First-principles data

| Crystal | Method | Remark | Result |
|---|---|---|---|
| amorphous Sn64Ga36 oxide | r2SCAN+rVV10 | a learned potential made the glass | mass density (ρ) 6.189 g/cm^3; tensile modulus 128.632 GPa; average cation coordination number 5.472; avg. bond length 2.017 Å; E_form -1.823 eV/atom |
| a-Te-Ge-As (24 at.% Ge and 20 at.% As, balance Te) | r2SCAN+rVV10 | a learned potential made the glass | mass density (ρ) 5.261 g/cm^3; tensile modulus 20.914 GPa; mean coordination number 2.723; avg. bond length 2.627 Å; E_form 0.070 eV/atom |
| a-Se-As-Sn-Te (15 at.% As, 9 at.% Sn and 7 at.% Te, balance Se) | r2SCAN+rVV10 | a learned potential made the glass | mass density (ρ) 4.680 g/cm^3; tensile modulus 16.338 GPa; mean coordination number 2.387; avg. bond length 2.486 Å; E_form -0.058 eV/atom |
| a-As-Se-Te-Si (32.3 at.% Se, 20.7 at.% Te and 7 at.% Si, balance As) | a learned potential | - | mass density (ρ) 4.429 g/cm^3; number density 31.810 atoms/nm³; mean coordination number 2.560 |